According to DFT (r2SCAN), YRhIr2B in P4/mmm, No. 123 has a mean atomic volume of 14.7 Å^3/atom.